Calculated properties

r2SCAN+rVV10//rev-vdW-DF2 gives the reaction SiH2I2* → SiHI2* + H* on Ni/Si-terminated NiSi(111) precovered with 2.6 PF3 per nm² (1.16 nm² cell) (remark: the same calculation in rev-vdW-DF2 missed its lab check on clean surfaces' barriers; the barrier may be too high, as the path starts above the reactants' lowest state; the layer rearranges into a higher form than its reference, and a lower one may exist; any barrier to entering the layer is left out) an energy of the transition state relative to the gas-phase reactant of 0.06 eV. RPBE//rev-vdW-DF2 gives CH3CH2I* → C2H5* + I* on Mo(110) precovered with 5.3 Br/nm² (1.12 nm² cell) (remark: the layer rearranges into a higher form than its reference, and a lower one may exist; any barrier to entering the layer is left out) an energy of the transition state relative to the gas-phase reactant of 0.80 eV. RPBE//rev-vdW-DF2 predicts that the surface reaction SiCl4_ad → SiCl3_ad + Cl_ad on Si-terminated Mo3Si(110) in the presence of 16.3 coadsorbed O per nm² (1.35 nm² cell) (remark: the barrier may be too high, as the path starts above the reactants' lowest state; the surface itself rearranges; counts from the reactant's rearranged layer; the top may be too high, as its layer is in a higher form than the reactant's; the search may have missed a lower arrangement of the layer; may include a further rebuilding of the surface; the barrier may be too low, as DFT didn't follow the whole path; a lower path may have been missed) has an energy of the transition state relative to the gas-phase reactant of 2.08 eV. rev-vdW-DF2 gives the reaction Cu(Me-amd)* → Cu* + Me-amd* on Al-terminated θ-CuAl2(001) precovered with 2.2 Me-amd per nm² (1.83 nm² cell, Me-amd: N,N'-dimethylacetamidinate) (remark: this method missed its lab check on clean surfaces' barriers; the layer has a lower arrangement that the search missed; the saddle has no imaginary mode on a rigid slab; the surface itself rearranges; any barrier to entering the layer is left out) an energy of the transition state relative to the gas-phase reactant of -4.17 eV.